{"compound": "t-ZrO2 (110) slab in vacuum (P42/nmc, 6 cation layers)", "system": "indices for (a, b, c) = (3.6, 3.6, 5.2) Å, 1 NH3(ads) per 26 Å² on each side", "method": "one-shot HSE06 on r2SCAN+rVV10 orbitals and geometries", "remark": "not checked against measurements; it may have no barrier to the lower form; sensitive to the arrangement of H; only metastable", "change in ionization potential relative to the bare film (from the bulk VBM, averaged over both surfaces) [eV]": -1.40}
{"compound": "an isolated pair of neutral N and Xe atoms", "system": "lowest electronic state found, spin-unrestricted", "method": "scalar-relativistic r2SCAN", "2M_S at R = 0.2 Å": 1, "2M_S at R = 0.25 Å": 1, "2M_S at R = 0.3 Å": 1, "2M_S at R = 0.35 Å": 1, "2M_S at R = 0.4 Å": 1, "2M_S at R = 0.45 Å": 1}
{"compound": "interstitial Au in amorphous Ta50C25N25", "system": "initially placed in the largest voids and relaxed, averaged over sites", "method": "DFT (r2SCAN)", "remark": "not checked against measurements; a learned potential made the glass", "solution energy referenced to bulk Au [eV]": 1.53}
{"compound": "gas-phase reaction Ru(EtCp)2 + H2O → Ru(EtCp)(OH) + EtCpH", "method": "CCSD(T)//PBE0-D3(BJ)", "remark": "not checked against measurements; the saddle lies below the separated products; the barrier from the reactants' complex may be much higher", "one-step enthalpic barrier at 298 K, measured from the isolated reactants [kJ/mol]": 212.2}
{"compound": "gaseous CrO2F2", "method": "PBE0-D3(BJ)", "electric dipole moment [D]": 0.01, "HOMO level [eV]": -10.52, "calculated frontier orbital energy gap [eV]": 5.60, "ZPE [kJ/mol]": 32.8, "standard entropy S° at 298 K [J/(mol K)]": 302, "harmonic frequency of the mode with the highest IR intensity [1/cm]": 1149}
{"compound": "orthorhombic Sb2Se3", "space_group": "Pnma", "system": "substitutional B impurity at the Sb site (BSb), Wyckoff 4c, CN = 6 (Se), d_avg = 2.95 Å", "method": "DD-RSH-CAM", "shortest B–Se separation, defect charge 0 [Å]": 1.96, "Δr(B) from the lattice site, q = 0 [Å]": 1.30, "shortest B–Se separation, defect charge -2 [Å]": 1.92, "Δr(B) from the lattice site, q = -2 [Å]": 1.78}
{"compound": "interstitial H in non-crystalline In-Zn oxide of metal ratio In:Zn = 1:3", "system": "q = -1, H–Zn = 1.56 Å, nearest O at 2.61 Å from H", "method": "DFT (r2SCAN)", "remark": "a learned potential made the glass; this method's wavenumbers just missed their lab check", "highest harmonic vibrational frequency of H [1/cm]": 1749, "Bader charge of the hydrogen atom [e]": -0.39}
{"compound": "gas-phase reaction e + GaOF → GaF + O⁺ + 2e", "method": "ωB97M-V//ωB97X-D3(BJ)", "remark": "not checked against measurements", "minimum energy thermochemically required for the reaction at 0 K [eV]": 16.42}